Calculated properties

According to PBE+D3, MgZnO₂ (magnesium zinc oxide) (P4/mmm, No. 123) (remark: doubtful: it includes the strain energy of another functional's geometry) has a mixing energy relative to MgO and ZnO in the Fm3̄m structure of -1.780 meV per atom.